First-principles data

Within TPSS, CoSn3 [P42/mnm] is found to have a total magnetic moment per atom of 0.22 μ_B/atom.